First-principles data

## CsTaF6 (R-3)
PBE0 results
magnetic moment: 0.0 μB/atom

## Tl3AlF6 (thallium hexafluoroaluminate) (R-3, no. 148)
r2SCAN+rVV10 results
theoretical band gap: 4.1 eV

## Fe13Pt3 (Pm-3m, no. 221)
r²SCAN results
magnetic moment: 2.4 μB/atom

## NiTa3S6 (P63/mcm, no. 193), double counting: fixed, kelvin: 600
PBEsol+DMFT at 600 K with a fixed double counting, paramagnetic results
paramagnet's gap by DMFT: 0.0 eV
mass enhancement by DMFT: 1.8
electronic heat capacity coefficient γ by DMFT, per formula unit: 36.8 mJ/(mol K²)
paramagnet's largest lasting local moment along one axis by DMFT: 0.6 μB
largest instantaneous local moment along one axis by DMFT: 1.10 μB
experimental value: NiTa3S6 (P6322): band gap = 0 eV (metallic, no gap)

## CsBeAs (P63/mmc, no. 194)
r²SCAN results
magnetic moment: 0.0 μB/atom

## CsPb2Br2Cl3 (C2/c, no. 15)
GGA-PBE results
magnetic moment: 0.0 μB/atom

## ZnNi4O5 (C2/m, no. 12)
r2SCAN+U results
formation energy: -1.3 eV/atom

## NaBi(BO3)2 (R-3c)
r²SCAN results
formation energy: -1.9 eV/atom

## ordered AgI0.5Cl0.5 (R-3m, no. 166)
r2SCAN+rVV10 results
formation energy: -0.4 eV/atom

## CaCu5-type GdFe5 (P6/mmm, no. 191)
r²SCAN results
magnetic moment: 0.8 μB/atom
experimental value: saturation moment per atom = 0.833 μB (hexagonal)

## NbN2 (I4/mcm)
r²SCAN results
formation energy: -0.5 eV/atom

## monoclinic As2Se3 (P21/c)
diffusion Monte Carlo on cohesion (with LDA's fixed nodes) results
cohesive energy by diffusion Monte Carlo: 2.80 eV per atom
experimental value: As2Se3 (phase not stated): cohesive energy = 2.93 eV per atom (heats of formation)